First-principles data

Compound & Symmetry & Functional & Theoretical band gap [eV] \\
\hline
orthorhombic Cu2HgPbS2Se2 & Fmm2 & HSE06 & 0.00 \\